{"formula": "O2_i molecule in a-In-Ga-Zn-O at an In:Ga:Zn atomic ratio of 2:1:3", "case": "located by a void, where at net charge 0 it sits as triplet molecular O2, one O free of metal bonds and the other forming a 2.39 Å Zn–O bond, electron chemical potential at the CBM, gaseous O2 as reference state", "xc": "r²SCAN", "remark": "a learned potential made the glass; not checked against measurements, and a related check on crystals missed; without dispersion; one site in one model; includes a lasting rearrangement of the glass", "formation energy (charge 0) [eV]": 0.92, "formation energy (charge -1) [eV]": 0.49}
{"formula": "H adatom on the mixed Co/Si-terminated CoSi(100) surface with 1.9 Cp per nm² preadsorbed", "case": "in-plane cell area 1.56 nm²", "xc": "optB88-vdW//rev-vdW-DF2", "remark": "the same calculation in rev-vdW-DF2 missed its lab check on clean surfaces", "formation energy (against H2(g)) [eV]": -0.25}